ordered CdS₀.₂₅Se₀.₂₅Te₀.₅ (space group R3m), (0001) in-plane biaxial strain of +1% by LDA => cell volume per atom 30 Å³ per atom
strontium iron rhodium phosphide (SrFeRhP₂) (space group I4̄m2) by MACE-MPA-0 (machine-learned potential) => ΔH_f -0.9 eV/atom
BaRh2Sb2 (space group I4/mmm) by HSE06 => electronic DOS in a window of about ±0.2 eV centered on the Fermi energy 0.473 states/eV per atom
Nb3C2 (space group P4/mbm), on the lattice of Nb3B2 by PBEsol (remark: without LO-TO splitting) => maximum zone-center phonon frequency (no LO-TO splitting) 514 cm⁻¹